Simulation summary

TiTaFe4 [P-3m1] by DFT-r2SCAN → total magnetic moment per atom 1.29 μB/atom
BaCdSbCl [P4/nmm, No. 129] by DFT-HSE06 → calculated VBM–CBM gap 0.39 eV